DFT results

compound	space group	theory	remark	enthalpy of mixing ΔH_mix from the Cmmm end members W2MoO9 and W2MoS9 [meV atom⁻¹]
MoW2S3O6	Cmmm	DFT-PBEsol	doubtful: the cell and its end members may not have kept one structure	225.1